DFT results

1. Ca3N (calcium nitride) in P6_3/mcm, C_N center, 1 out of 6: r²SCAN lattice constant a 6.623 Å, cell length c 6.330 Å, mean dopant-site bond length (CN = 6) 2.457 Å, relative change in volume per atom 1.815 %
2. CdSbP in C2: r²SCAN calculated minimum vertical band gap 1.072 eV
3. Cs2MoBr6 (cesium molybdenum bromide) in Fm-3m, Se_Br center, 1 out of 24: r²SCAN lattice constant a 10.84 Å, avg. dopant–NN distance 2.255 Å, relative change in volume per atom 0.566 %
4. 1T-HfTe2, Sb_Hf center, 1 out of 9: N12 (remark: doubtful: it includes the strain energy of another functional's geometry) ΔE_sub 2.59 eV
5. TlMnCl3 (thallium manganese chloride) in Pnma, (001) slab, slab thickness = 21.7 Å: GGA-PBEsol calculated Eg 1.57 eV
6. In2GaTe2Se in I4mm, V_Te^{0} center (next to 1 Ga and 5 In), pure-element reservoirs, 30-atom supercell: r²SCAN ΔEf 1.13 eV
7. Y-Pd-Ga compound Y2PdGa in P2_1/m, V_Y^{0} center (next to 4 Ga and 3 Pd), pure-element reservoirs, 32-atom supercell: PET-OMat-S (machine-learned potential) ΔEf 2.65 eV
8. Hf5NbFe4 in P4/mmm, (101) surface, 6.1 Å film: r²SCAN electron work function 3.99 eV
9. MgV2O4 (magnesium vanadium oxide) in I4_1/amd, Fe_V center, 1 out of 8: r²SCAN (remark: doubtful: the cells may differ in a second way, such as a distortion that only some of them made, so their differences needn't come from the stated change) DOS within ~0.4 eV of EF 0.316 states/eV per atom
10. Zr2NiAl8 in P4/mmm, neutral Zr interstitial, 44-atom cell, from the pure elements: HSE (remark: doubtful: it includes the strain energy of another functional's geometry) ΔEf 0.13 eV
11. SrLaRh2N2 (strontium lanthanum rhodium nitride) in P-4m2, O_N center, 1 out of 8: mBEEF DOS within ~0.4 eV of EF 0.425 states/eV per atom
12. Sr2SeH2 in C2/m: r²SCAN (remark: doubtful) harmonic mean of the directional hole effective masses 0.949 m_e
13. KYO2 (potassium yttrium oxide) in P6_3/mmc, H_i^{0} center, 32-atom host supercell: LDA (remark: doubtful) cell spin magnetic moment 0.327 Bohr magnetons, maximum local spin moment 0.065 Bohr magnetons
14. Al3As2Sb in P6_3mc: HSE12s calculated minimum vertical band gap 1.387 eV
15. Al-Cu-Ni compound Al27CuNi17 in R3m: r2SCAN+rVV10 DOS within ~0.4 eV of EF 0.248 states/eV per atom
16. KGeCl3 in P2_1/m, Sb_Ge center, 1 out of 6: r²SCAN cell spin magnetic moment 1 Bohr magnetons, maximum local spin moment 0.233 Bohr magnetons
17. Rh4Ni3Ge in I4/mmm, (100) surface, 3.8 Å film: r²SCAN specific surface energy 2.01 J/m²
18. CdHgSSe in P3m1: r²SCAN lattice constant a 4.266 Å, cell length c 13.93 Å
19. Ta4WC2N3 in Cm, V_N^{0} center (site 2 of 3), 30-atom host supercell: GGA-PBEsol DOS within ~0.4 eV of EF 0.311 states/eV per atom
20. Hf2S3 (hafnium sulfide) in R-3: r²SCAN mean atomic volume 20.3 Å^3/atom
21. SrCa2ZnN (strontium calcium zinc nitride) in Pmmm, Ba_Sr center, 1 out of 6: r2SCAN+D3(BJ) DOS within ~0.4 eV of EF 0.661 states/eV per atom
22. NaMg2AlSe4 in I-42m, (100) surface, 6.3 Å film: HSE E_vac − E_CBM 3.55 eV
23. Sn2NiF6 (tin nickel fluoride) in P-3, ultrathin sheet, 2-layer: rVV10 E_vac − E_CBM 4.84 eV
24. InCuGa2O4 (indium copper gallium oxide) in P-1, Br_O center (site 2 of 4), 1 out of 16: GGA-PBEsol DOS within ~0.4 eV of EF 0.118 states/eV per atom
25. LuNbO4 (lutetium niobium oxide) in C2/m, (110) slab, slab thickness = 11.3 Å: HSE12 calculated minimum vertical band gap 5.962 eV
26. WAlO4 in Cmmm, La substituting for W, 1 in 4: vdW-DF-C09 (remark: doubtful: the average over energy may be far from the value at the Fermi level itself, and can even change the other way) DOS within ~0.4 eV of EF 0.122 states/eV per atom
27. Ca-Au-Al compound CaAu8Al4 in C2/m, Al_i^{0} center, 26-atom host supercell: HSE DOS within ~0.4 eV of EF 0.256 states/eV per atom
28. CsK2Cr3Te6 (cesium potassium chromium telluride) in C2/m: r²SCAN longitudinal sound velocity vl (polycrystalline) 3.540 km s⁻¹, vt (polycrystal) 2.056 km s⁻¹, Debye temperature from elastic wave velocities 216.3 K
29. ScBi2SbSe6 in Cm, sheet, 1 layer: HSE06+D3 calculated minimum vertical band gap 1.820 eV, harmonic mean of the directional hole effective masses 0.653 m_e
30. (100)-oriented AgZnPO4 surface in I-4, slab thickness = 5.1 Å: HSEsol (remark: doubtful: it includes the strain energy of another functional's geometry) specific surface energy 0.58 J/m²
31. ScGeSb3Te7 in P3m1, Si_Sb center (site 3 of 3), 1 out of 9: B1WC (remark: doubtful) calculated widest band gap in the vicinity of the Fermi level 0.366 eV, calculated HOMO-LUMO gap 0.000 eV, cell spin magnetic moment 0.500 Bohr magnetons, maximum local spin moment 0.068 Bohr magnetons
32. (100)-oriented ordered Ga0.4Al0.6P surface in C2, slab thickness = 12.9 Å: HSE03 calculated minimum vertical band gap 1.479 eV